Within DFT-HSE06, the (101) surface of Ru4NiAl5 (P4/mmm) (11.7 Å film) is found to have a work function of 3.72 eV.

The (10-10) surface of Ru2RhAl3 (P-3m1) (18.2 Å film) was studied in DFT (LDA), where its work function equals 4.73 eV.

Within DFT-HSE06, the (110) face of Ba3Ga4Si2 (C2/m, No. 12) (16.2 Å film) is found to have a work function of 3.05 eV.

Within DFT-r2SCAN, the (110) face of CsCl-type CuGd (12.2 Å film) is found to have a work function of 3.15 eV.

Within DFT-r2SCAN, the (110) face of Ag4Au5Zn (P4/mmm, No. 123) (8.1 Å film) is found to have a work function of 4.46 eV.

The (101) face of CrNb4Si3 (I4/mcm, No. 140) (4.4 Å film) was studied in DFT-r2SCAN, where its work function equals 4.16 eV.

The (110) face of AgLaZn2 (Fm-3m, No. 225) (7.2 Å film) was studied in DFT-r2SCAN, where its work function equals 3.30 eV.

Within DFT-r2SCAN, the (100) surface of Nb2Co2In (P4/mbm) (7.0 Å film) is found to have a work function of 4.05 eV.

Within HISS, the (11-20) face of CrMoN4V2 (P3m1, No. 156) (4.1 Å film) (remark: doubtful: this k-mesh is coarse for a metal) is found to have a work function of 4.02 eV.

Within DFT-PBEsol, the (110) face of Pd3Ti4V (P4/mmm, No. 123) (6.1 Å film) is found to have a work function of 4.21 eV.

Within DFT-r2SCAN, the (010) surface of Ca2MnBiO6 (C2/m) (8.3 Å film) (remark: not the ground state) is found to have a work function of 4.95 eV.

Within DFT-PBEsol, a (10-11) film of VB2 (about 8 Å thick) is found to have a work function of 4.72 eV.